formula  symmetry  system  theory  remark  ΔBE(Al 2p) vs. defect-free bulk [eV]  initial-state contribution to the Al 2p core-level shift relative to the perfect crystal [eV]  screening contribution to the Al 2p binding-energy shift with respect to the pristine crystal [eV]
α-Al2O3  R-3c  interstitial Al, charge +1, atom: Al with 6 O at 1.94 to 2.16 Å and 2 Al at 2.18 to 2.40 Å, part of the defect  r2SCAN ΔSCF  such values missed their lab check, which had only other elements  -1.40  -0.78  -0.62
wurtzite AlN  P63mc  interstitial H, charge -1, atom: Al with 1 H at 1.74 Å and 4 N at 1.91 to 1.98 Å, 1.7 Å from the defect  r2SCAN ΔSCF  such values missed their lab check, which had only other elements  -0.70  -0.62  -0.08